crystal	space group	case	method	remark	result
InSn3	No. 194	-	r²SCAN	-	D(E) averaged from about 0.2 eV below to about 0.2 eV above EF 0.508 states/eV per atom
Ti4NiZn (110) surface	No. 123	6.3 Å slab	GGA-PBEsol	-	D(E) averaged from about 0.2 eV below to about 0.2 eV above EF 1.161 states/eV per atom; spin polarisation in the vicinity of the Fermi level 11.39 %; largest atomic spin magnetic moment 0.767 Bohr magnetons
UMn4P2 (001) surface	No. 136	7.1 Å slab	r²SCAN	doubtful	D(E) averaged from about 0.2 eV below to about 0.2 eV above EF 0.966 states/eV per atom; spin polarisation in the vicinity of the Fermi level -18.33 %; largest atomic spin magnetic moment 3.260 Bohr magnetons
Ca3Mg2In3	Immm	-	r²SCAN+D3(BJ)-ATM	-	D(E) averaged from about 0.2 eV below to about 0.2 eV above EF 0.375 states/eV per atom
HfRhAs (10-10) surface	No. 189	11.4 Å slab	r²SCAN+D3(BJ)-ATM	-	D(E) averaged from about 0.2 eV below to about 0.2 eV above EF 0.639 states/eV per atom
Ti6Ni2N	C2/m	(100) surface, 5.0 Å film	HSE	doubtful: the k-mesh, or the interpolation on it, may be too coarse	D(E) averaged from about 0.2 eV below to about 0.2 eV above EF 0.805 states/eV per atom
NiCu4	-	slab model of the (110) surface, parent-cubic {210} orientation, with a thickness of about 8 Å	HSE	-	D(E) averaged from about 0.2 eV below to about 0.2 eV above EF 0.304 states/eV per atom
VMo2 (001) surface	No. 12	17.4 Å slab	r²SCAN	-	D(E) averaged from about 0.2 eV below to about 0.2 eV above EF 0.640 states/eV per atom
Ta2Nb	-	(10-10) film, about 12 Å thick ({211} on the underlying cubic axes)	GGA-PBEsol	-	D(E) averaged from about 0.2 eV below to about 0.2 eV above EF 1.458 states/eV per atom
ScAuIn (11-20) surface	No. 187	9.3 Å slab	r²SCAN+SOC	-	D(E) averaged from about 0.2 eV below to about 0.2 eV above EF 0.851 states/eV per atom
HfNbAg	-	slab model of the (100) surface, ~8 Å thick, outermost Ag replaced by Cu	vdW-DF-cx	-	D(E) averaged from about 0.2 eV below to about 0.2 eV above EF 0.830 states/eV per atom
Hf3RhCo2Al3	-	slab model of the (10-10) surface, around 12 Å in thickness, indices relative to the ordered structure's axes	HISS	-	D(E) averaged from about 0.2 eV below to about 0.2 eV above EF 0.528 states/eV per atom